Simulation summary

* surface step Co(CO)3(NO)(ads) → Co(CO)3(ads) + NO(ads) on Al/Co-terminated CoAl(110) with a preadsorbed C2H5 coverage of 3.3 nm⁻², in-plane cell area 0.91 nm²: rev-vdW-DF2 (remark: the barrier may be too high, as the path starts above the reactants' lowest state; the program warned about an electronic state) transition-state Co–N bond length for the bond being broken 2.48 angstrom, imaginary frequency of the transition state (magnitude, rigid slab) 264 cm^-1, net atomic Bader charges summed over the adsorbate in the transition state -1.47 e, zero-point energy contribution to the forward activation barrier -0.01 eV